{"compound": "Ba4Y3LuO10", "space_group": "Cm", "method": "MACE-MPA-0 (machine-learned potential)", "speed of sound (shear waves, polycrystal) [km/s]": 2.626, "Debye temperature (elastic) [K]": 327.4}
{"compound": "La2 N1 Sn1 Y1", "space_group": "P4/mmm", "method": "DFT (PBEsol)", "volume [Å³/atom]": 24.3}
{"compound": "Ni2 O6 Sb1 Sc1", "space_group": "R3", "method": "DFT (r2SCAN)", "remark": "not the ground state", "lowest zone-center optical phonon frequency (negative if imaginary) [cm-1]": 176.2}
{"compound": "WMoVC3", "space_group": "P-6", "method": "DFT (r2SCAN)", "formation enthalpy [eV/atom]": -0.20}
{"compound": "ordered Sn0.25Ge0.125Si0.625", "space_group": "P3m1", "method": "PET-OMat-S (machine-learned potential)", "lowest zone-center optical phonon frequency (negative if imaginary) [cm-1]": 46.01}
{"compound": "Cr1 Cu4 In1", "space_group": "F-43m", "method": "DFT (PBEsol)", "DOS near EF (about ±0.2 eV) [states/eV per atom]": 0.453, "spin polarisation of the electronic states near the Fermi level [%]": 15.37, "shear modulus (VRH average) [GPa]": 53.00, "isotropic Young's modulus in the Voigt–Reuss–Hill (VRH) scheme [GPa]": 140.4, "elastic tensor component C11 [GPa]": 186.8, "elastic tensor component C12 [GPa]": 106.2}
{"compound": "Ge1 Li4 N6 Sn1 Sr3", "space_group": "Cm", "method": "DFT (r2SCAN)", "remark": "doubtful: the cell and its end members may not have kept one structure", "ΔE_mix vs. C2/m Li4Sr3Ge2N6 and C2/m Li4Sr3Sn2N6 [meV/atom]": 5.261}
{"compound": "Ge1 Ni2", "space_group": "P6_3/mmc", "system": "(0001)-plane biaxial strain: -2%", "method": "DFT (r2SCAN)", "lowest zone-center optical phonon frequency (negative if imaginary) [cm-1]": 93.57}
{"compound": "Ge3 Se1 Te2", "space_group": "P3m1", "method": "DFT (LDA)", "remark": "without LO-TO splitting", "highest phonon wavenumber at q = 0 (without LO–TO splitting) [cm-1]": 190}
{"compound": "Cl2 K4 O1", "space_group": "I4/mmm", "method": "SevenNet-l3i5 (machine-learned potential)", "lowest zone-center optical phonon frequency (negative if imaginary) [cm-1]": 37.08}
{"compound": "F6 Sr1 Zn2", "space_group": "C2/m", "method": "SevenNet-0+D3(BJ) (machine-learned potential)", "formation enthalpy [eV/atom]": -2.82}
{"compound": "Mo1 V4", "space_group": "P-1", "method": "DFT (r2SCAN)", "DOS near EF (about ±0.4 eV) [states/eV per atom]": 1.289}